At the DFT-HSE06 level, CdPb3SSe3 (space group Cm, No. 8) shows a mean distance d_avg of the 6 nearest atoms from the Cd site of 2.879 Å. According to DFT-r2SCAN, Cd3SeTe2 (space group C2/c, No. 15) has a mean distance d_avg of the 6 nearest atoms from the Cd site of 2.997 Å. According to DFT-r2SCAN, CdMg3O4 (space group C2/m, No. 12) has a mean distance d_avg of the 6 nearest atoms from the Cd site of 2.290 Å. According to DFT-HSE06, Cd2PbSe3SrTe (space group Pm, No. 6) has a mean distance d_avg of the 6 nearest atoms from the Cd site of 3.237 Å. At the DFT-r2SCAN level, B2BaCdO6Sr (space group Cm, No. 8) shows a mean distance d_avg of the 6 nearest atoms from the Cd site of 2.307 Å. According to DFT-r2SCAN, Cd3Sn3Se2Te4 (space group C2/m) has a mean distance d_avg of the 6 nearest atoms from the Cd site of 3.002 Å.